HSE06 on r2SCAN+rVV10 geometries gives polar o-phase ZrO2 (Pca2_1) doped with Sr on 3.12% of cation sites, with 1.56% of the O sites vacant for charge compensation and a further 3.12% vacant uncompensated (stress-free, one SQS (Zr31SrO61), homogeneous switching, polar layers become spacers and spacers become polar) (remark: not checked against measurements) an activation barrier for ferroelectric switching of 38.9 meV per formula unit.